| Compound | System | Theory | Remark | Activation energy from the adsorbed state [eV] | Saddle-point energy relative to the separated reactants [eV] | Ea,rev (from adsorbed products) [eV] |
|---|---|---|---|---|---|---|
| SiO2(101) surface (α-cristobalite) bearing 4.9 OH/nm² as single silanols | reaction O-Sb(OEt)2* + Se(SiMe3)2 → O-Sb(OEt)(Se(SiMe3))* + SiMe3(OEt) (ligand swap with a co-reactant; following O-H* + Sb(OEt)3 → O-Sb(OEt)2* + EtOH; the grafted Sb is bonded to one O of the surface), 1.63 nm² supercell | HSE06-D3(BJ)//r2SCAN+rVV10 | not checked against measurements | 1.13 | 0.16 | 0.78 |